crystal	space group	system	method	remark	result
GaCu2Y2	Immm	-	r2SCAN+SOC	-	D(E) averaged from about 0.2 eV below to about 0.2 eV above EF 0.757 states/eV per atom
(100) NiCs2Po2 surface	Immm	7.9 Å film	GAM	-	vacuum work function 2.0 eV
RuLa2CaO6	P21/c	-	HSE12s	-	theoretical HOMO-LUMO gap 2.506 eV; highest spin magnetic moment among all atomic sites 1.424 μB
(010) Bi2AgSe3Cl surface	P21/m	8.2 Å film	HISS	doubtful: it includes the strain energy of another functional's geometry	surface energy σ 0.3 J m-2
(100) SnCa2S4 surface	Pbam	10.6 Å film	r²SCAN	-	IP 5.6 eV
MoHfSi	P-62m	-	r²SCAN	-	ΔHf -0.7 eV per atom
Ag5LiY4La2	I4/mmm	-	GGA-PBEsol	-	theoretical band gap 0.0 eV
(110) Al3Zn surface	P4/mmm	6.0 Å film	r2SCAN+D3(BJ)-ATM	-	vacuum work function 4.6 eV
CdCaCu4Si2Te8	Amm2	-	r²SCAN	-	atomic volume 29 Å³ per atom
Pt4RhTa5	P4/mmm	-	MACE-MPA-0 (machine-learned potential)	-	bulk modulus B0 260 GPa
WMn3O6	R-3	point defect V_Mn^0, 40-atom cell	Hartree-Fock	not the ground state	total magnetization of the cell 53 μB; highest spin magnetic moment among all atomic sites 4.566 μB
Zr2N2S	P-3m1	(11-20) surface, 3.6 Å film	r²SCAN	-	IP 4.8 eV
PdRb2F3Cl	Amm2	-	GGA-PBEsol	doubtful	effective mass of electrons 2.03 mₑ
(100) NbCuK2Se4 surface	Fddd	5.7 Å film	HISS	-	theoretical band gap 1.5 eV
nickel(II) oxide	R-3m	point defect Te_Ni, 1 in 14	GGA-PBEsol	-	total magnetization of the cell 0.000 μB; highest spin magnetic moment among all atomic sites 1.300 μB
Zn2Ga3AlO8	R-3m	neutral Zn-on-Ga antisite, 28-atom cell	r²SCAN	-	total magnetization of the cell 0.999 μB; highest spin magnetic moment among all atomic sites 0.130 μB